## PrMg(100)/Ag$_2$ZnSnS$_4$(001) interface
r²SCAN+rVV10 results
shortest film–substrate distance: 2.61 Å
interface dipole (ID): -2.14 eV